First-principles data

At the r2SCAN meta-GGA level, IrP3O9 in Cc shows an electron effective mass along b of 10 m_0, an electron effective mass at 13° from the normal to the bc plane of 15 m_0 and an electron effective mass at 13° from the c axis of 20 m_0.
At the r2SCAN+U level, GaCrF5 in Immm, No. 71 shows an electron effective mass mn* (density of states) of 1.4 m_0, a 300 K effective density of conduction-band states NC of 4.4e+19 cm⁻³, a separation between the lowest conduction band and the next one of the same spin of 1.96 eV, a mh* (DOS) of 39 m_0, a Nv at room temperature of 6.1e+21 cm⁻³ and a valence-band separation Ev1 − Ev2 within the VBM spin channel of 0.72 eV.
At the r2SCAN meta-GGA level, Mn2FeRh in I-4m2 shows an absorptive part of the interband relative permittivity at 3 eV of 23 and an absorptive part of the interband relative permittivity at 5 eV of 7.2.
At the r2SCAN meta-GGA level, SrAg8Ga4 in I4/mmm, No. 139 shows an average volume per atom of 18 Å³/atom.
At the r2SCAN meta-GGA level, CaPdAs in Pnma, No. 62 shows a σ_abs/V for a small spherical nanoparticle in water at λ = 400–700 nm of 13 μm²/μm³ and a σ_abs/V for a small spherical nanoparticle in water at λ = 700–1350 nm of 16 μm²/μm³.
According to r2SCAN meta-GGA, LiAcRuH6 in P-6m2, No. 187 has an average volume per atom of 10 Å³/atom.
According to r2SCAN meta-GGA, Ru4Rh5 in I4/mmm, No. 139 has a Ru 4d projected DOS at the Fermi level (states/eV per Ru atom) of 0.86 and a Rh 4d projected DOS at the Fermi level (states/eV per Rh atom) of 0.83.
According to r2SCAN meta-GGA, Pd5GaTe in P4/mmm has a principal component of the electric field gradient at the gallium site of -1.50 ×10²¹ V/m², an EFG asymmetry (Ga) of 0.00, a Ga quadrupolar coupling constant CQ (absolute value) of 6.20 MHz, a maximum gallium nuclear quadrupole resonance (NQR) frequency of 3.10 MHz, a principal component of the electric field gradient at the tellurium site of 5.12 ×10²¹ V/m² and an EFG asymmetry (Te) of 0.00.
According to r2SCAN+rVV10, Ca3SbP in Pmma, No. 51 has a calculated VBM–CBM gap of 0.0 eV.
According to r2SCAN with spin–orbit coupling, Cu3NbTe3Se in R3m has a valence-band spin splitting of 6 meV, a coefficient α of the SOC-induced valence-band spin splitting of 0.28 eV Å, a CB spin splitting of 0.00 meV and a conduction-band spin-splitting coefficient α of 0.10 eV Å.
At the r2SCAN meta-GGA level, Nb5Ni4As4 in I4/m, No. 87 shows a lightness (L*) of 77, a redness (a*) of 0.00, a CIELAB yellow-blue coordinate b* of 2 and a CIELAB chroma C* of 2.
According to r2SCAN meta-GGA, Os3Sn7 in Im-3m has a mean atoms-in-molecules (AIM) basin volume for Os of 21.8 Å³ and a mean atoms-in-molecules (AIM) basin volume for Sn of 20.6 Å³.